First-principles data

YAlS3 in Pnma by r²SCAN -> high-frequency edge of the phonon DOS 421 cm⁻¹, highest zone-center longitudinal optical phonon frequency 421 cm⁻¹, average phonon wavenumber 227 cm⁻¹, θD (from mean phonon frequency) 436 K, largest gap in the phonon spectrum 0 cm⁻¹, E_ZPE 42.2 meV atom⁻¹
Al16Rh7Sc6 in Fm-3m, No. 225 by r²SCAN -> high-frequency edge of the phonon DOS 398 cm⁻¹, average phonon wavenumber 229 cm⁻¹, θD (from mean phonon frequency) 440 K, largest gap in the phonon spectrum 6 cm⁻¹, E_ZPE 42.7 meV atom⁻¹, cV(298 K) 0.454 J/(g K)
ScZnAgF6 in P-31c, No. 163 by r²SCAN -> high-frequency edge of the phonon DOS 557 cm⁻¹, highest zone-center longitudinal optical phonon frequency 557 cm⁻¹, average phonon wavenumber 244 cm⁻¹, θD (from mean phonon frequency) 468 K, largest gap in the phonon spectrum 17 cm⁻¹, E_ZPE 45.3 meV atom⁻¹
Cd2Zn2TeSe3 in C2 by r2SCAN+rVV10 -> high-frequency edge of the phonon DOS 233 cm⁻¹, highest zone-center longitudinal optical phonon frequency 233 cm⁻¹, average phonon wavenumber 133 cm⁻¹, θD (from mean phonon frequency) 254 K, largest gap in the phonon spectrum 0 cm⁻¹, E_ZPE 24.6 meV atom⁻¹